With DFT-LDA, we obtain for monoclinic Cd2ZnS2Se (Cm, No. 8) a calculated band gap of 0.87 eV.
Calculations on hexagonal silver chloride (AgCl) (P6_3mc, No. 186) with HSE06@PBE yield a calculated band gap of 2.62 eV. Measurements on AgCl (Fm-3m) find a band gap of 3.2 eV (298 K).
Calculations on the (010) surface of TiSi (Cmmm) (6.2 Å film) with DFT (PBE) yield a calculated band gap of 0.00 eV. Measurements on bulk TiSi (Pnma) find a band gap of 0 eV (metallic, no gap).
With HSE06 hybrid DFT, we obtain for monoclinic cesium lithium gold sulfide (CsLi2AuS2) (C2/m, No. 12) a calculated band gap of 3.54 eV.
With PBEsol+D3(BJ), we obtain for the (001) surface of CaBi2 (Cmcm) (6.8 Å film) a calculated band gap of 0.00 eV. Experiment gives bulk CaBi2 (Cmcm) a band gap of 0 eV (a metal, no gap).
Calculations on quartz (SiO2) (P3_221, No. 154) with DFT (PBE) yield a calculated band gap of 5.84 eV. In experiments on SiO2 (P3221), the band gap is 9.0 eV (quartz, approximate).
With DFT (PBEsol), we obtain for the (11-20) surface of FeMo2 (P-3m1) (10.9 Å film) a calculated band gap of 0.00 eV.
Calculations on monoclinic magnesium zinc chloride (Mg2ZnCl6) (C2/m, No. 12) with HSE06@PBE yield a calculated band gap of 6.10 eV.